Calculated properties

At the DFT-HSE06 level, Rh substituting for Si (site 2 of 2) in 4H-SiC (P63mc) (1 in 16) shows a calculated E_LUMO − E_HOMO of 0.000 eV.

According to DFT-HSE06, an Al substitutional on Pt in YPt2B (P3212, #153) (sublattice concentration 1/18) has a calculated E_LUMO − E_HOMO of 0.000 eV.

At the HSE06+D3(BJ) level, Hf2ZrSnSe8 (P2/m, #10) shows a calculated E_LUMO − E_HOMO of 0.167 eV.

According to r²SCAN+D3(BJ)+SOC, I substituting for Se (site 1 of 4) in TiSn2S2Se4 (Cm) (1 in 12) has a calculated E_LUMO − E_HOMO of 0.000 eV.

At the DFT-HSE06 level, a Hf substitutional on Ta in tantalum phosphide (I41md, #109) (sublattice concentration 1/18) shows a calculated E_LUMO − E_HOMO of 0.000 eV.

At the DFT-HSE06 level, CaAs2 (Pnma, #62) shows a calculated E_LUMO − E_HOMO of 0.095 eV.

At the N12 level, BaCu4Se3 (Cmcm, #63) shows a calculated E_LUMO − E_HOMO of 0.085 eV.

According to DFT-HSE06, a Cl substitutional on O (site 4 of 4) in LaTiP2O8 (C2, #5) (sublattice concentration 1/32) has a calculated E_LUMO − E_HOMO of 0.730 eV, a net magnetic moment of the simulation cell (spin only) of 5 μB and a highest spin magnetic moment among all atomic sites of 1.290 μB.